DFT results

1. Ba2NiOsO6 [Fm-3m], S substitutional on O (S_O), 1 in every 24 substituted: DFT-HSE06 (remark: doubtful: the cells may be in different spin or electronic states, so their differences needn't come from the stated change) average DOS within approximately ±0.4 eV of the Fermi level 0.075 states/eV per atom
2. MoFe3Ir12 [P4/mmm], Ni substitutional on Ir (Ni_Ir) (site 4 of 5), x_Ni = 8.33%: TM (remark: not the ground state) average DOS within approximately ±0.4 eV of the Fermi level 0.973 states/eV per atom, spin polarization near the Fermi level 16.61 %, total spin moment ms of the cell 10.7 μB, highest spin moment of any atom 2.924 μB
3. Sr2ZnGa4Al3 [P-4m2], neutral vacancy on the Al sublattice (V_Al) (5-fold site), 30 atoms per supercell: DFT-PBEsol average DOS within approximately ±0.4 eV of the Fermi level 0.324 states/eV per atom
4. Cu2ZnAsS4 [I-42m], Te substitutional on S (Te_S), 1 in every 16 substituted: DFT-PBEsol average DOS within approximately ±0.4 eV of the Fermi level 0.368 states/eV per atom
5. SrPd4In6 [I-42m]: optB88-vdW average DOS within approximately ±0.4 eV of the Fermi level 0.450 states/eV per atom
6. Ba5In2Sn [Fmmm], neutral antisite In on the Sn sublattice (In_Sn), 32 atoms per supercell: HISS average DOS within approximately ±0.4 eV of the Fermi level 0.838 states/eV per atom
7. Ir3RhSi4 [Pm], In substitutional on Si (In_Si) (site 3 of 4), 1 in every 16 substituted: OFR2 average DOS within approximately ±0.4 eV of the Fermi level 0.380 states/eV per atom
8. In2GaTe2Se [I4mm], neutral Te vacancy (next to 4 Ga and 2 In), 30-atom cell: DFT (LDA) average DOS within approximately ±0.4 eV of the Fermi level 0.335 states/eV per atom
9. scandium digermanide [P2_1/m]: BLYP average DOS within approximately ±0.4 eV of the Fermi level 0.428 states/eV per atom
10. Mg2FeGa3 [P63/mmc], neutral H interstitial, 36-atom cell: DFT-HSE06 average DOS within approximately ±0.4 eV of the Fermi level 0.223 states/eV per atom, spin polarization near the Fermi level -7.70 %, total spin moment ms of the cell 13.2 μB, highest spin moment of any atom 2.727 μB
11. SnPtGe [F-43m], Bi substitutional on Ge (Bi_Ge), 1 in every 8 substituted: DFT-HSE06 average DOS within approximately ±0.4 eV of the Fermi level 0.356 states/eV per atom
12. VCo2NiSi5 [P3m1], Ge substituting for Si (site 1 of 5), 1 in 20: DFT-HSE06 average DOS within approximately ±0.4 eV of the Fermi level 0.178 states/eV per atom
13. CsCl-type CoGa, Cd substitutional on Ga (Cd_Ga), 1 in every 16 substituted: DFT (LDA) average DOS within approximately ±0.4 eV of the Fermi level 0.598 states/eV per atom
14. Mg6Y2Zr [P6/mmm], neutral H at an interstitial site (H_i), 27 atoms per supercell: DFT (LDA) average DOS within approximately ±0.4 eV of the Fermi level 0.745 states/eV per atom
15. Y8GaSb3Te4 [R-3m], neutral B at an interstitial site (B_i), 32 atoms per supercell: DFT-PBEsol average DOS within approximately ±0.4 eV of the Fermi level 0.344 states/eV per atom
16. NbAu2 [P6/mmm], Zr substituting for Au, 8.33% Zr: OFR2 average DOS within approximately ±0.4 eV of the Fermi level 0.622 states/eV per atom